First-principles data

- tetragonal In1 Mg2 Sn1 Sr1 (space group I4mm), point defect Na_Sr, on 1 of 9 sublattice sites: r2SCAN electronic DOS in a window of about ±0.4 eV centered on the Fermi energy 0.243 states/eV per atom
- orthorhombic Mg5 Sr1 Zn2 (space group Immm): HSE06 electronic DOS in a window of about ±0.4 eV centered on the Fermi energy 0.405 states/eV per atom
- rhombohedral Co3 Ni1 Si6 V2 (space group R3m), neutral point defect v_Si (site 3 of 6), simulation box of 36 atoms: r2SCAN electronic DOS in a window of about ±0.4 eV centered on the Fermi energy 0.446 states/eV per atom
- Ti5S4 (space group I4/m), Cl substituting for S, 1 in 12: PBEsol electronic DOS in a window of about ±0.4 eV centered on the Fermi energy 0.695 states/eV per atom
- tetragonal Al1 Co2 Fe2 Ga1 Mn2 (space group P-4m2): PBEsol electronic DOS in a window of about ±0.4 eV centered on the Fermi energy 0.859 states/eV per atom, spin polarisation near the Fermi level 74.85 %, largest on-site spin moment 2.406 μ_B
- trigonal Al1 Co2 Si2 (space group P-3m1), point defect Au_Co, on 1 of 12 sublattice sites: LDA electronic DOS in a window of about ±0.4 eV centered on the Fermi energy 0.263 states/eV per atom
- tetragonal Al1 Cr1 Pt2 (space group P4/mmm), point defect Ga_Al, 12.5% Ga substitution: r2SCAN-L electronic DOS in a window of about ±0.4 eV centered on the Fermi energy 0.527 states/eV per atom, spin polarisation near the Fermi level 35.54 %, total magnetization of the cell 29.77 μ_B, largest on-site spin moment 3.340 μ_B
- tetragonal As1 Ba1 Ru1 (space group P4/nmm): r2SCAN+SOC electronic DOS in a window of about ±0.4 eV centered on the Fermi energy 0.615 states/eV per atom
- L12 Ni₃Ge: HSE06 electronic DOS in a window of about ±0.4 eV centered on the Fermi energy 0.443 states/eV per atom
- trigonal S2 Se2 Sn1 V1 (space group P-3m1): HSE06+D3(BJ) electronic DOS in a window of about ±0.4 eV centered on the Fermi energy 0.117 states/eV per atom, spin polarisation near the Fermi level 88.40 %, largest on-site spin moment 1.304 μ_B
- cubic Fe4 Hf1 Mo1 (space group F-43m), point defect Zr_Hf, on 1 of 4 sublattice sites: r2SCAN electronic DOS in a window of about ±0.4 eV centered on the Fermi energy 0.769 states/eV per atom, spin polarisation near the Fermi level 39.66 %, total magnetization of the cell 38.93 μ_B, largest on-site spin moment 2.601 μ_B
- tetragonal Au1 Fe1 Sc2 (space group P4/mmm), neutral point defect Fe_Au, simulation box of 32 atoms: TM (remark: doubtful: the cells may be in different spin or electronic states, so their differences needn't come from the stated change) electronic DOS in a window of about ±0.4 eV centered on the Fermi energy 0.710 states/eV per atom, spin polarisation near the Fermi level -16.61 %, total magnetization of the cell 3.771 μ_B, largest on-site spin moment 2.121 μ_B
- tetragonal Nb4 O5 (space group P4₂/nmc), point defect Zr_Nb, on 1 of 16 sublattice sites: HSE06 electronic DOS in a window of about ±0.4 eV centered on the Fermi energy 0.187 states/eV per atom
- monoclinic As1 Ga3 In1 Sb3 (space group Cm), neutral point defect V_In, simulation box of 32 atoms: r2SCAN electronic DOS in a window of about ±0.4 eV centered on the Fermi energy 0.358 states/eV per atom
- orthorhombic Ir1 Nb6 W1 (space group Amm2), point defect Sn_Nb (site 2 of 4), 4.17% Sn substitution: v2-sregTM electronic DOS in a window of about ±0.4 eV centered on the Fermi energy 0.688 states/eV per atom
- monoclinic Mo2 Se3 Te1 (space group Pm), point defect W_Mo (next to 2 Mo, 5 Se and 1 Te), on 1 of 8 sublattice sites: HSE06+D3(BJ) electronic DOS in a window of about ±0.4 eV centered on the Fermi energy 0.150 states/eV per atom
- tetragonal Ir9 Sc2 Zr1 (space group P4/mmm), neutral point defect Nᵢ, simulation box of 24 atoms: r2SCAN+SOC electronic DOS in a window of about ±0.4 eV centered on the Fermi energy 0.678 states/eV per atom
- Sc6CoAg2 (space group Amm2): r2SCAN+rVV10 electronic DOS in a window of about ±0.4 eV centered on the Fermi energy 1.321 states/eV per atom
- cubic In1 La7 (space group Fm-3m), point defect Pb_In, on 1 of 4 sublattice sites: LDA electronic DOS in a window of about ±0.4 eV centered on the Fermi energy 1.333 states/eV per atom
- Sr2Pt4Ga3As (space group C222), neutral Pt interstitial, 30-atom cell: PBEsol electronic DOS in a window of about ±0.4 eV centered on the Fermi energy 0.401 states/eV per atom
- Ir2W2PO9 (space group Cm), far pair: HSE06 electronic DOS in a window of about ±0.4 eV centered on the Fermi energy 0.216 states/eV per atom
- MoSi2-type Au2Al (space group I4/mmm), Mo substituting for Al, 1 in 9: HSE06 electronic DOS in a window of about ±0.4 eV centered on the Fermi energy 0.211 states/eV per atom, spin polarisation near the Fermi level 6.54 %, largest on-site spin moment 1.468 μ_B
- trigonal Ag3 Co5 (space group P3m1): HSE06 (remark: doubtful: the cells may be in different spin or electronic states, so their differences needn't come from the stated change) electronic DOS in a window of about ±0.4 eV centered on the Fermi energy 0.309 states/eV per atom, spin polarisation near the Fermi level -25.18 %, largest on-site spin moment 2.297 μ_B
- tetragonal Ag2 In1 Y5 (space group I4/mcm): r2SCAN electronic DOS in a window of about ±0.4 eV centered on the Fermi energy 1.108 states/eV per atom